Simulation summary

crystal, method, remark, transition-state energy relative to the adsorbed reactant [eV]
Ru(0001): cyclo[CCCH2CH2CCHCH2CH]* → cyclo[CCCH2CH2CCCH2CH]* + H*, rev-vdW-DF2, this method missed its lab check, 0.26
scission of surface-bound CCO into surface-bound CO and a carbon adatom on Mo(111), optB88-vdW//rev-vdW-DF2, the same calculation in rev-vdW-DF2 missed its lab check, 0.69